First-principles data

Formula; Case; Functional; Remark; Minimum Ea for a single Cl hop (q = -1) [eV]
interstitial Cl in amorphous In-Zn oxide (In:Zn = 1:5); mean over sites; HISS; "a learned potential made the glass; not checked against measurements; a lower hop is often missed; one hop doesn't show how mobile it is"; 1.55